At the DFT-PBEsol level, the (001) surface of tetragonal strontium selenate (space group I4_1/a) (9.1 Å thin film) shows an electron affinity χ of 3.54 eV.
At the HSEsol level, the (001) surface of tetragonal YAgSe2 (space group P-42_1m) (12.8 Å thin film) shows an electron affinity χ of 3.48 eV.